- Cs$_2$Te$_2$ in Pbam, no. 55: perturbation theory for the dielectric response (r2SCAN) high-frequency dielectric constant ε$_∞$ used in the polaron model 5.03
- 2H-PbI2 in P-3m1: perturbation theory for the dielectric response (r2SCAN) high-frequency dielectric constant ε$_∞$ used in the polaron model 5.66
- B2 thallium chloride: perturbation theory for the dielectric response (r2SCAN) high-frequency dielectric constant ε$_∞$ used in the polaron model 5.11